Calculated properties

r2SCAN gives a Ga–Ti defect pair (Ga$_{\mathrm{Hf}}$–Ti$_{\mathrm{Hf}}$) in hafnium zirconate [Pc, no. 7] (ordered alloy, lowest-energy configuration for each charge state) (remark: the pair may not be bound; not checked against measurements) a relaxation volume in charge state -3 with the Fermi level at the valence band maximum of 4.4 Å³ and a V$_{rel}$ (q = -3, E$_{F}$ = CBM) of -1.8 Å³.
r2SCAN predicts that an Al–Cu defect pair (Al$_{\mathrm{Hf}}$–Cu$_{\mathrm{i}}$) in monoclinic hafnium dioxide (in the q = -2 charge state) has a q$_{Bader}$(O) for one atom 3.1 Å from the defect center (lower of 2 distinct values at this distance) of -1.37 e, a q$_{Bader}$(O) for one atom 3.1 Å from the defect center (higher of 2 distinct values at this distance) of -1.31 e, an O Bader charge (mean of 2 atoms, 3.3 Å from defect centre) of -1.31 e, an atoms-in-molecules (AIM) charge of one hafnium atom 3.3 Å from the defect's center of 2.60 e, an atoms-in-molecules (AIM) charge of one hafnium atom 3.7 Å from the defect's center of 2.46 e and an atoms-in-molecules (AIM) charge of one oxygen atom 3.7 Å from the defect's center of -1.35 e.
r2SCAN+rVV10 with HSE06 band edges predicts that Se substituting for S (Se$_{\mathrm{S}}$) in rock-salt lead sulphide (remark: this method missed its lab check) has an only stable charge state of 0.00 e.
PBE0-D3(BJ)//ωB97X-D3(BJ) predicts that gas-phase N2H4 activation by RuCl4 through oxidative addition to yield Ru(NH2)2Cl4 (remark: the same calculation in ωB97M-V missed its lab check on transition metals' reaction enthalpies; a ground state's spin is unsure; spin-contaminated; a species has a lower, rearranged form; the path may end in a higher isomer of the product) has a ΔH of reaction at 298 K of -23.0 kJ mol⁻¹.
binary-encounter-Bethe (BEB) theory on G0W0 levels//ωB97X-D3(BJ) gives gaseous Rh(OAc)3 (name: tris(acetato)rhodium) (remark: not checked against measurements) a total electron impact ionisation cross-section at 70 eV of 29.3 Å², a total electron impact ionisation cross-section at 100 eV of 29.6 Å², a total electron impact ionisation cross-section at 200 eV of 24.8 Å², a total electron impact ionisation cross-section at 500 eV of 15.3 Å² and a total electron impact ionisation cross-section at 1000 eV of 9.44 Å².
HISS gives an N vacancy near the interface of Al2SiO5 on GaN(0001) (1.5 Å into the GaN from interface 1, the Ga face, (0001), of GaN against Al2SiO5, at a site bonded to 4 Ga) (remark: one site in one model; the defect moves or rebonds away from this site; includes a wider rearrangement of the stack; not converged with the cell's size; the same calculation in HSE06 missed its lab check) a (+3/+1) charge transition level above the VBM of GaN of 2.86 eV.
optB88-vdW//rev-vdW-DF2 gives the reaction Rh(EtCp)(cod)* + O* → Rh(cyclo[CCH2CH2CHCHCH2CH2CH])(EtCp)* + OH* on Rh(211) precovered with 7.9 O per nm² (1.78 nm² cell, cod: 1,5-cyclooctadiene) (remark: the same calculation in rev-vdW-DF2 missed its lab check on clean surfaces' barriers; the barrier may be too high, as the path starts above the reactants' lowest state; the surface itself rearranges; it binds differently on the clean surface; the clean surface's cell may differ in width) a ΔE$_{a}$,app (covered − clean), with gas-phase reference states of 3.02 eV.
rev-vdW-DF2//r2SCAN+rVV10 predicts that the etch step (*N)3Si(NH2) + HF(g) → (*N)2SiF(NH2) + *NH (HF breaking the Si-N back bond, with a neighbouring group of the surface as the proton's relay) on a-Si$_{3}$N$_{4}$ surface at coverages of 4.3 nm⁻² for NH$_{2}$ and 4.3 nm⁻² for NH (at the Si atom initially coordinated to four N atoms at 1.72, 1.75, 1.77 and 1.77 Å, breaking the 1.77 Å bond, 1.16 nm² supercell) (remark: r2SCAN+rVV10 missed its lab check on barriers; a barrierless path may exist; a higher saddle may lie on the way; its edge-sharing tetrahedra may be unusually reactive; one patch of a glass that a learned potential made; one site of one small amorphous model; the saddle covers only a later part of the step; the saddle covers only part of the step; the surface is metastable, as it has a lower form) has an E$_{a}$ (reverse) of 2.23 eV.
r2SCAN gives cleavage fracture on a (111) plane decorated with Ru_Cu substitutional defects in copper [Fm$\bar{3}$m, no. 225] (Γ_Ru = 6.03 nm⁻² (1 per 3 primitive 2D cells), cell charge q = 0, cut between atomic planes spaced by 2.06 Å, post-cleavage state with Ru on the geometry-optimized surface) an electron work function (of the face with Ru) of 5.01 eV.
HSE06 predicts that an O vacancy with added F near the interface of amorphous Al2O3 on β-Ga2O3(-201) (5.0 Å into the amorphous Al2O3 from interface 1) (remark: one site in one model; not checked against measurements) has an energy released on binding a free F atom, with the defect in charge state +1 both before and after of 7.04 eV.
rev-vdW-DF2 gives the reaction CH$_{3}$CH(CH$_{3}$)OH* → CH$_{3}$C(CH$_{3}$)OH* + H* on Ru(0001) precovered with 1.3 DMPD per nm² (1.59 nm² cell, dmpd: 2,4-dimethylpentadienyl) (remark: this method missed its lab check on clean surfaces' barriers) a reaction barrier measured from the adsorbed reactant of 0.82 eV.
HSE06 on r2SCAN geometries gives a Ga atom (bonded to 4 O; 3.07 Å from the defect) at an O vacancy (charge 0; the missing O was bonded to 1 In and 2 Ga; nearest metals Ga at 1.6 Å, Ga at 1.6 Å, In at 2.9 Å, Ga at 3.1 Å and Zn at 3.1 Å) in amorphous oxide with a metal composition of In:Ga:Zn = 1:2:1 (remark: such values missed their lab check; a learned potential made the glass) a ⁷¹Ga quadrupole coupling constant (C_Q) of 17.4 MHz.
r2SCAN + Kubo-Greenwood on PBEsol geometries predicts that a random distribution of Zr on the Sc sublattice of scandium trialuminide [Pm$\bar{3}$m, no. 221] (5.8 defects per 100 lattice sites, i.e. 23% of the Sc sublattice, static lattice, directionally averaged) (remark: the extrapolation to zero broadening is over 20% unsure) has a residual resistivity ρ$_{0}$ of 6.3 uOhm cm and a specific residual resistivity of the defects ρ$_{0}$/c of 1.1 μΩ cm per % of sites.
r2SCAN+rVV10//rev-vdW-DF2 predicts that dissociation of adsorbed Al(C$_{2}$H$_{5}$)F$_{2}$ into Al(C$_{2}$H$_{5}$)F* and F* on Al-terminated Ni$_{2}$Al$_{3}$(10$\bar{1}$1) (remark: this method puts whole depositions too far uphill) has an energy of reaction with all species adsorbed separately of 0.36 eV.
r2SCAN+rVV10 predicts that the band of the twist of CH2 bonded to C and Ir (mixed with the rock of CH3 bonded to C; one mode per cell) at the reacting site after the step ZnEt* → Zn* + Et* (earlier: ZnEt2 dissociates at its bond to Et) on pristine Ir(111) slab (in-plane cell area of 1.0 nm²) (remark: such values missed their lab check in r2SCAN+rVV10; noisy force constants; the product may have lower forms) has a harmonic vibrational frequency of 902 cm⁻¹ and a harmonic wavenumber after deuteration (H → D) of 652 cm⁻¹.
harmonic transition-state theory on r2SCAN+rVV10//rev-vdW-DF2 gives the reaction HfH(cyclo[CCHCHCHCH])(Cp)* → Hf(cyclo[CCHCHCHCH])(Cp)* + H* on Hf/N-terminated HfN(100) (remark: the same calculation in rev-vdW-DF2 missed its lab check on barriers) a 200 °C forward rate constant, log10(k/s⁻¹) of 1.0, a 300 °C forward rate constant, log10(k/s⁻¹) of 3.2, a 400 °C forward rate constant, log10(k/s⁻¹) of 4.7 and a log10 k$_{b}$ (s⁻¹ per site, unit coverages) at 300 °C of 6.9.
LAK on r2SCAN geometries gives an O atom (bonded to 2 In and 2 Ga; 3.07 Å from the defect) at an O vacancy (charge 0; the missing O was bonded to 1 In, 1 Ga and 1 Zn; nearest metals Zn at 1.6 Å, Ga at 1.6 Å, In at 2.2 Å, Ga at 3.2 Å and Ga at 3.7 Å) in amorphous oxide with a metal composition of In:Ga:Zn = 3:2:1 (remark: such values missed their lab check; a learned potential made the glass) a C_Q(¹⁷O) of 2.52 MHz.
ωB97M-V/SMD//B3LYP-D4 gives Si–Si bond cleavage in the silicon cluster model Si(OH)$_{3}$-Si(OH)$_{3}$ by HF$_{2}$⁻ in aqueous solution (associative pathway, 3 additional explicit waters, etchant concentration 1 mol/L) (remark: this method missed its lab check) an electronic energy ΔE of the product complex referenced to the free reactants of -228.2 kJ mol⁻¹.
HISS predicts that Fe substituting for Si (Fe$_{\mathrm{Si}}$) in zinc-blende carborundum (net magnetization 3 μB (q = +1), 4 μB (q = 0)) (remark: such values missed their lab check) has a vertical optical emission energy, conduction band to defect, charge +1 before capture of 1.79 eV, a Franck-Condon photoionization energy for electron release from charge 0 of 2.43 eV, a photon energy of vertical emission on hole capture at charge 0, if radiative of 0.32 eV and a vertical hole photoionization energy of the defect in charge state +1 of 0.96 eV.
RPBE ΔSCF on r2SCAN+rVV10 geometries gives a surface Al atom (bonded to 6 Ru and 4 Al, and to 2 C of the adsorbate; 0.2 Å below the adsorbate-free surface's top heavy atom) beside intact adsorbed (benzene)(1,3-cyclohexadiene)ruthenium on bare RuAl(110) (coverage 1.00 per nm²) (remark: its lab check passed, but had no case like this; partly dissociated, with a bond stretched by over 18%; at best metastable, as a reacted form is lower) an Al 2p3/2 core-level shift with respect to the substrate line of 0.40 eV.
r2SCAN+rVV10 predicts that the reaction H2O → OH* + H* (dissociative adsorption) on clean (110) surface of GaAs (A = 1.35 nm² per surface cell) (remark: this method missed its lab check on barriers) has a ΔE‡ (from the adsorbed state) of 1.53 eV, an E$_{TS}$ relative to separated reactants of 0.56 eV and an energy barrier of the reverse step of 0.62 eV.
ωB97M-V/SMD//B3LYP-D4 predicts that HF attack on the phosphosilicate glass (PSG) model cluster PO(OH)$_{2}$-OSi(OH)$_{3}$ in water with rupture of the P–O bond (plus 3 explicit H2O, etchant conc. 1 M, proceeding associatively on a path other than the lowest found) (remark: this method missed its lab check) has a Gibbs free energy barrier at 25 °C (largest rise from the reactants or any preceding minimum) of 124.2 kJ mol⁻¹.
r2SCAN+rVV10//rev-vdW-DF2 predicts that the reaction Ni(tmeda)Cl2* → Ni(tmeda)Cl* + Cl* on Al/Ni-terminated NiAl(110) precovered with 7.3 CH3 per nm² (1.64 nm² cell, tmeda: tetramethylethylenediamine) (remark: the same calculation in rev-vdW-DF2 missed its lab check on clean surfaces' barriers; any barrier to entering the layer is left out; only an estimate, as no saddle converged; may be bound too weakly, as this method favours another spin) has an apparent activation barrier, referenced to the gas-phase reactant of -0.24 eV.
ωB97M-V//r2SCAN+rVV10 gives the reaction Al(OiPr)* + F* + iPrOH(g) → Al(OiPr)2* + HF(g) at a top Al atom (originally bonded to 3 F and 3 O) on fluorinated α-Al2O3(0001), with 10.2 F per nm² (in a rebuilt form of the surface, 1.37 nm² cell) (remark: not checked against measurements; the surface has many rebuilt forms, and lower ones may exist) a reaction energy of ligand uptake of -0.59 eV.
r2SCAN+rVV10 gives P on Al's site in GaAlSb2 [P-4m2] (an ordered alloy) a QTAIM charge of the P atom with the defect in the +2 charge state of -0.54 e, a QTAIM charge of the P atom with the defect in the +1 charge state of -0.43 e and a QTAIM charge of the P atom with the defect in the 0 charge state of -0.33 e.
rev-vdW-DF2 predicts that SiH3CH3 adsorbed on Ni/Si-terminated NiSi(111) precovered with 1.9 acac per nm² (1.54 nm² cell, acac: acetylacetonate) (remark: a rough estimate, and no saddle; the path's top lies elsewhere) has a penetration barrier through the adlayer, relative to the gas-phase molecule of 0.41 eV.
r2SCAN predicts that a Ga atom (bonded to 6 O; to 5 O without the defect; 2.35 Å from the defect) at interstitial H (charge -1; as a hydroxyl; nearest metals Ga at 2.3 Å, Ga at 2.5 Å, In at 2.5 Å, Ga at 2.9 Å and In at 3.0 Å) in In-Ga-O in the amorphous phase (In:Ga at. ratio 1:2) (remark: not checked against measurements; a learned potential made the glass; metals trap two of the electrons, and in HSE06 such forms are almost never as stable as charge +1; includes a lasting rearrangement of the glass; without the cell's charged background, about 0.2 eV higher per unit of positive charge; with the core hole its sign may differ) has an initial-state ΔBE(Ga 1s) vs. the Ga mean in the defect-free film of -0.01 eV and an initial-state contribution to the Ga 1s binding energy shift, referenced to the same atom with no defect present of 0.30 eV.
transition-state theory on HSE06-D3(BJ)//r2SCAN+rVV10 with a CCSD(T) cluster correction gives the etch step (*O)2SiF2 + CF4(g) → (*O)SiF3 + *OCF3 (CF4 breaking the Si-O back bond; once the site has reacted with 1 HF) on a-SiO$_{2}$ with a surface fluorine concentration of 4.1 at./nm² (Si center, neighbors before reaction F (1.56 Å), F (1.57 Å), O (1.60 Å) and O (1.60 Å), scission of the 1.60 Å bond, 1.45 nm² cell) (remark: r2SCAN+rVV10 missed its lab check on barriers; one patch of a glass that a learned potential made; one site of one small amorphous model; the surface is metastable, as it has a lower form) a log10 reaction rate (s⁻¹ per free site, from gas, 1 Torr, 25 °C) of -55.3, a log10 reaction rate (s⁻¹ per free site, from gas, 1 Torr, 250 °C) of -30.8, a log10 reaction rate (s⁻¹ per free site, from gas, 1 Torr, 600 °C) of -17.6, a log10 k (k in s⁻¹, reaction from the adsorbed state, 25 °C) of -47.5 and a log10 k (k in s⁻¹, reaction from the adsorbed state, 250 °C) of -22.1.
r2SCAN+rVV10 gives (0001)-oriented wurtzite Al$_{0.67}$Sc$_{0.33}$N between shorted (111)-oriented nickel electrodes (8-cation-plane alloy film, zigzag-chain minority-cation order, Ni (fcc) strained to match, abrupt contacts, single-domain state, planes indexed from the contact P points away from) (remark: not checked against measurements) an out-of-plane polar off-centering of cations relative to anions in cation plane 7 of 0.50 angstrom and an out-of-plane polar off-centering of cations relative to anions in cation plane 8 of 0.55 angstrom.
r2SCAN predicts that Cr substituting for Ti (Cr$_{\mathrm{Ti}}$) in TiTaN$_{2}$ [I4$_{1}$/amd, no. 141] (chemically ordered alloy) has a QTAIM atomic charge q(Cr) of 1.55 e, a magnetic moment on the Cr atom of 2.48 Bohr magnetons, a relaxation volume ΔV$_{rel}$ of 0.0 Å³ and a shortest Cr-N interatomic distance of 2.08 angstrom.
RPBE gives Si DB with Si_2O backbonding near the HfO$_{2}$/Si(001) interface (0.4 Å into the Si from interface 1, the upper (001) face of Si against HfO2, total charge 0, reaction: Si• + H2S → Si-SH + H) (remark: one path at one site in one model; the bonds that change differ from those named; the released atom ends up bonded, not free; not checked against measurements) an E$_{TS}$ − E$_{FS}$ of 0.20 eV.
LDA gives polar o-Hf$_{0.5}$Zr$_{0.5}$O$_{2}$ with 3.12% of the cations replaced by Ba and 1.56% of the O sites left vacant as compensation ((111) layer under equibiaxial strain of -3%, one Zr$_{16}$Hf$_{15}$BaO$_{63}$ special quasi-random cell, domain-wall-free switching through Pbcm with oxygen displaced across the cation layers) (remark: the same calculation in r2SCAN+rVV10 missed its lab check; real films switch at far lower fields) an intrinsic coercive field from max. dE/dP along the path, forward switching of 16.0 MV/cm and a theoretical intrinsic coercivity from the steepest slope of the polarization-reversal path, backward of 19.0 MV/cm.